[PBE0@PBE] trigonal SnSSe (#164), two-dimensional structure, 3 layers (remark: doubtful): electron affinity = 4.9 eV
[GGA-PBE] rhombohedral In5NP2As2(11-20) surface (#160), 8.3 Å film: electron affinity = 4.4 eV
[GGA-PBE] alpha-PbO2-type germanium dioxide(100) surface (#60), 6.6 Å film: electron affinity = 6.5 eV
[PBE0@PBE] orthorhombic GaB2As3(100) surface (#44), 7.2 Å film: electron affinity = 3.9 eV
[r²SCAN] tetragonal ordered CdS0.4Se0.4Te0.2(100) surface (#119), 8.6 Å film: electron affinity = 4.1 eV
[GGA-PBEsol] Cd2ZnS2Se (I-4m2), (100) surface, 6.1 Å film: electron affinity = 4.1 eV
[BLYP+D3(BJ)] zinc-blende CdSe (F-43m), (110) surface, 12.9 Å film: electron affinity = 4.2 eV [experiment: CdSe (hexagonal, P63mc): electron affinity 4.95 eV]
[r2SCAN+rVV10] rhombohedral vanadium(III) chloride (#148), two-dimensional structure, 1 layer: electron affinity = 6.0 eV
[GGA-PBEsol] ZrTiO4 (P2/c), (001) surface, 7.6 Å film: electron affinity = 3.7 eV
[GGA-PBEsol] rh-indium oxide(0001) surface, 7.3 Å film: electron affinity = 5.1 eV [experiment: In2O3 (Ia-3): electron affinity 4.45 eV]
[HSE] YScAlN3 (P3m1), (11-20) surface, 9.5 Å film: electron affinity = 1.7 eV
[DFT-LDA] hexagonal boron nitride (#187), two-dimensional structure, 3 layers: electron affinity = 1.8 eV [experiment: BN (cubic, F-43m): electron affinity -0.3 eV]
[r2SCAN+D3(BJ)+SOC] GaTaO4 (I41/amd), (110) surface, 4.5 Å film: electron affinity = 5.2 eV
[GGA-PBEsol] trigonal AuAlTe2(11-20) surface (#156), 4.4 Å film: electron affinity = 3.7 eV
[PBE0@PBE] orthorhombic Na2LiGaAs2(110) surface (#64), 9.2 Å film: electron affinity = 2.8 eV
[r²SCAN] ReAg2Cl6 (R-3), sheet, 1 layer: electron affinity = 5.3 eV